Mo2C (dimolybdenum carbide) (Pbcn, no. 60), F bound to the Mo vacancy, F coordinated by 3 Mo and 1 C by DFT-r2SCAN (remark: not checked against measurements) => vacancy trapping energy of interstitial fluorine neglecting zero-point energy (positive when trapping is favorable) 2.31 eV, interstitial F–vacancy binding energy including zero-point energy (positive = attractive) 2.31 eV
additional potassium atom in the amorphous TeO2 matrix, net charge +1, mean of per-cell minimum-energy sites by DFT-r2SCAN (remark: this method missed its lab check; a learned potential made the glass) => distance from K to its nearest neighbor 2.47 angstrom
α-Al2O3 (R-3c), Si on Al's site next to interstitial H, net spin 1 μB at charge +1 and 0 μB at charge 0, in a metastable form at charge 0 by DD-r2SCAN (remark: one charge is never the lowest (negative U); such values missed their lab check) => luminescence band width at 0 K for capture of an electron by the defect with charge +1 0.88 eV, free-to-bound emission linewidth at 0 K (hole capture in charge state 0) 0.93 eV
clean NiSi(010) (Pnma setting, b the shortest axis), C atom (bonded to 3 H and C; one of 2 alike) of intact adsorbed SiH3(NEt2), coverage 0.89 × 10¹⁴ cm⁻² by RPBE ΔSCF on r2SCAN+rVV10 geometries (remark: not checked against measurements; the thin slab distorts; the surface is metastable, as it has a lower form) => core-level C 1s binding-energy shift (relative to C bonded to 3 H and C in gaseous SiH3(NEt2), after adding the adsorbate-free surface's work function) -0.78 eV
F⁻-induced scission of the Si-Cl bond of the halogen-etched Si model cluster Si(SiH3)3-Cl in water, 3 extra explicit H2O, [etchant] = 1 M, associative pathway by PBE0-D3(BJ)/SMD//B3LYP-D4 (remark: this method missed its lab check; no saddle was found, so a constrained structure stands in for it) => Gibbs free energy of TS2 (Si–Cl bond cleavage) relative to the separated reactants at 25 °C -11.7 kJ mol⁻¹
thermal ABC-type ALD of WSi2 (A = W(CO)6, B = SiH4, C = H2) on Si-terminated tetragonal WSi2(112), doses: 10 Pa for 2 s then 100 Pa for 10 s then 100 Pa for 10 s, with 5 s purges by a mean-field microkinetic model on r2SCAN+rVV10//rev-vdW-DF2 (worse than guessing on published processes) (remark: this model missed its lab check; growth from the precursor alone may be false; the model has no sink for the precursor's carbon, so any that stays limits growth; saturation is unsure, as dense layers rebuild the surface; unlimited, CVD-like growth from an endless supply of gas, with solid C favoured; not yet steady) => net Si growth per cycle at 400 °C 27 atoms/nm², net W growth per cycle at 400 °C 13 atoms/nm²
gaseous Al(CH3CH(CH3)O)(CH3O)2 by ωB97X-D3(BJ) => dipole moment 0.28 D
zinc-blende gallium phosphide, (Te_P–Zn_Ga) defect complex, most stable geometry for each charge state by DD-r2SCAN (remark: not checked against measurements) => V_rel (q = 0) 14.1 Å³, slope of the defect formation energy versus biaxial strain in the (001) plane (tensile positive) for charge state 0 -92 meV/%, lowest slope of formation energy vs. tensile strain among defect orientations, uniaxial stress along [110], charge 0 -48 meV/%, strain sensitivity of the defect formation energy under [110] uniaxial tensile stress, signed maximum over orientations (q = 0) -42 meV/%
In-Ga-Zn oxide (amorphous, 1:3:6 metal atomic ratio), Zn atom (bonded to 3 O; 2.38 Å from the defect) at interstitial H (charge -1; as a hydroxyl; nearest metals Zn at 2.4 Å, Ga at 2.4 Å, Zn at 2.5 Å, Zn at 2.6 Å and Ga at 2.6 Å) by LAK on r2SCAN geometries (remark: such values missed their lab check; a learned potential made the glass; metals trap two of the electrons, and in HSE06 such forms are almost never as stable as charge +1; includes a lasting rearrangement of the glass) => C_Q(⁶⁷Zn) 16.9 MHz
In-Ga-Zn oxide (amorphous, 1:4:1 metal atomic ratio), O atom (bonded to 2 Ga and 1 Zn; 3.63 Å from the defect) at interstitial H (charge +1; as a hydroxyl; nearest metals Ga at 2.5 Å, Ga at 2.6 Å, Ga at 2.6 Å, Ga at 3.1 Å and Ga at 3.2 Å) by DFT-r2SCAN (remark: such values missed their lab check; a learned potential made the glass) => oxygen-17 quadrupolar coupling C_Q 5.54 MHz, asymmetry parameter η of the electric field gradient tensor 0.51
glassy InGaZnO4, In atom (neighbours O at 2.00, 2.13 and 2.15 Å; H at 1.73 Å; nearest metal Zn at 3.29 Å; 1.73 Å from the defect) at an O vacancy with one H 3.5 Å away (charge -1; as H on metal; the missing O was bonded to 3 In and 1 Zn; the metals nearest to the vacant site are Zn at 1.5 Å, Zn at 1.7 Å, Zn at 1.8 Å, Zn at 2.4 Å and Zn at 3.2 Å) by r2SCAN ΔSCF (remark: not checked against measurements; a learned potential made the glass; metals trap two of the electrons, and in HSE06 such forms are almost never as stable as charge +1; includes a lasting rearrangement of the glass; without the cell's charged background, about 0.2 eV higher per unit of positive charge) => ΔE_B(In 3d) with respect to the pristine-film In average -0.14 eV
cubic Y2O3 (Ia-3), Ge on Y's site next to N on O's site, in its lowest form at each charge by DFT-HSE06 (remark: not checked against measurements) => V_rel (q = 0) -9.1 Å³, lowest (most negative or least positive) strain derivative of the formation energy among defect orientations, (001) biaxial tension, q = 0 52 meV/%, (dE_f/dε_∥)_max over orientations, (001) biaxial strain, tension positive, q = 0 106 meV/%, lowest slope of formation energy vs. tensile strain among defect orientations, uniaxial stress along [110], charge 0 -6 meV/%, strain sensitivity of the defect formation energy under [110] uniaxial tensile stress, signed maximum over orientations (q = 0) 47 meV/%